tetragonal As1 O4 Rh1 (100) surface [I41md, #109], O-terminated, with RhAsO2 beneath, from the bulk band edges by r2SCAN → conduction band minimum below the vacuum level 6.23 eV